{"formula": "1T-palladium diselenide", "sg": "P-3m1", "case": "+2% uniaxial strain along [1-100]", "xc": "r²SCAN-L", "mean density of states in a window of roughly ±0.2 eV centred on EF [states/eV per atom]": 0.403, "mean Fermi velocity ⟨vF⟩ [10⁵ m/s]": 4.705, "E(ε) − E(0) [meV per atom]": 2.195, "stress along the uniaxial loading direction (positive for tension) [GPa]": 1.738}
{"formula": "AlZn2Hf5", "sg": "I4/mmm", "xc": "DFT-LDA", "mean density of states in a window of roughly ±0.2 eV centred on EF [states/eV per atom]": 0.854}
{"formula": "IrRuO4", "sg": "Cmmm", "case": "+1% uniaxial strain along [010]", "xc": "r²SCAN", "mean density of states in a window of roughly ±0.2 eV centred on EF [states/eV per atom]": 0.441, "E(ε) − E(0) [meV per atom]": 1.294, "stress along the uniaxial loading direction (positive for tension) [GPa]": 4.322}
{"formula": "Si3Se4", "sg": "C2/m", "xc": "r²SCAN+D3(BJ)", "mean density of states in a window of roughly ±0.2 eV centred on EF [states/eV per atom]": 0.294}
{"formula": "Pb2SnHgS4", "sg": "P2/m", "case": "on the lattice of Pb2SnHgSe4", "xc": "DFT-LDA", "mean density of states in a window of roughly ±0.2 eV centred on EF [states/eV per atom]": 0.103}
{"formula": "AlCu6La2", "sg": "P-3m1", "xc": "MS-PBEl", "mean density of states in a window of roughly ±0.2 eV centred on EF [states/eV per atom]": 0.541}
{"formula": "HfV2Se6", "sg": "C2/m", "case": "on the lattice of HfPt2Se6", "xc": "rev-vdW-DF2", "mean density of states in a window of roughly ±0.2 eV centred on EF [states/eV per atom]": 0.678, "spin polarization ratio near the Fermi energy [%]": 81.43, "largest single-site spin moment (m_max) [μ_B]": 1.285}
{"formula": "ordered Sb2Se0.5Te2.5", "sg": "Imm2", "case": "at 1.5 GPa", "xc": "GGA-PBEsol", "mean density of states in a window of roughly ±0.2 eV centred on EF [states/eV per atom]": 0.628}
{"formula": "Lu2C", "sg": "P-3m1", "case": "on the lattice of Sc2C", "xc": "rMS-RPBEl", "mean density of states in a window of roughly ±0.2 eV centred on EF [states/eV per atom]": 0.668, "mean Fermi velocity ⟨vF⟩ [10⁵ m/s]": 2.308}
{"formula": "CuRhMg2O6", "sg": "R3", "xc": "DFT-LDA", "mean density of states in a window of roughly ±0.2 eV centred on EF [states/eV per atom]": 0.649}
{"formula": "CdMnSi", "sg": "P4/nmm", "case": "on the lattice of MgMnSi", "xc": "HSE", "mean density of states in a window of roughly ±0.2 eV centred on EF [states/eV per atom]": 0.305, "spin polarization ratio near the Fermi energy [%]": -14.09, "largest single-site spin moment (m_max) [μ_B]": 3.964}
{"formula": "CoNi4Pt5", "sg": "P4/mmm", "case": "+1.8% shear strain between [110] and [001]", "xc": "r²SCAN", "mean density of states in a window of roughly ±0.2 eV centred on EF [states/eV per atom]": 0.959, "spin polarization ratio near the Fermi energy [%]": -61.43, "largest single-site spin moment (m_max) [μ_B]": 2.139}